We ran transition-state theory on RPBE//r2SCAN+rVV10 on the etch step (*O)3Si(OH) + HF(g) → (*O)2SiF(OH) + *OH (HF breaking the Si-O back bond, with a neighbouring group of the surface as the proton's relay) on α-quartz SiO2(10-10) with 7.6 vicinal silanols per nm² (simulation cell of 1.31 nm²) (remark: r2SCAN+rVV10 missed its lab check on barriers) and found that its log10 of the reaction rate per free site in s⁻¹ from the gas phase at 1 Torr and 25 °C is -40.0, its log10 of the reaction rate per free site in s⁻¹ from the gas phase at 1 Torr and 250 °C is -22.1, its log10 of the reaction rate per free site in s⁻¹ from the gas phase at 1 Torr and 600 °C is -12.5, its log10 of the rate constant in s⁻¹ for passage from the adsorbed state through the TS at 25 °C is -34.6, its log10 of the rate constant in s⁻¹ for passage from the adsorbed state through the TS at 250 °C is -14.6 and its log10 of the rate constant in s⁻¹ for passage from the adsorbed state through the TS at 600 °C is -4.0.
When the etch step (*N)SiF3 + HF(g) → *NH + SiF4(g) (HF breaking the last Si-N back bond; once the site has reacted with 2 HF) on β-Si3N4(0001) with 6.0 F and 6.0 NH per nm² (1.50 nm² cell) is calculated with transition-state theory on r2SCAN+rVV10 (remark: this method missed its lab check on barriers), the log10 of the reaction rate per free site in s⁻¹ from the gas phase at 1 Torr and 25 °C is -10.0, the log10 of the reaction rate per free site in s⁻¹ from the gas phase at 1 Torr and 250 °C is -4.7, the log10 of the reaction rate per free site in s⁻¹ from the gas phase at 1 Torr and 600 °C is -1.9, the log10 of the rate constant in s⁻¹ for passage from the adsorbed state through the TS at 25 °C is -6.2, the log10 of the rate constant in s⁻¹ for passage from the adsorbed state through the TS at 250 °C is 1.3 and the log10 of the rate constant in s⁻¹ for passage from the adsorbed state through the TS at 600 °C is 5.3.
When the etch step (*Ge)2(*GeI)GeI + HF(g) → (*Ge)2GeIF + *GeHI (HF breaking the Ge-Ge dimer bond) on dimer-reconstructed Ge(100)-(2×1) surface with each dimer atom capped by one I (surface area of 1.28 nm² per cell) is calculated with transition-state theory on r2SCAN+rVV10 (remark: this method missed its lab check on barriers; a lower path may exist), the log10 of the reaction rate per free site (s⁻¹) from the gas at 1 Torr and 25 °C is -28.5, the log10 of the reaction rate per free site (s⁻¹) from the gas at 1 Torr and 250 °C is -15.0, the log10 of the reaction rate per free site (s⁻¹) from the gas at 1 Torr and 600 °C is -7.7, the lg(k/s⁻¹) at 25 °C, reactant already adsorbed is -23.6 and the lg(k/s⁻¹) at 250 °C, reactant already adsorbed is -8.7.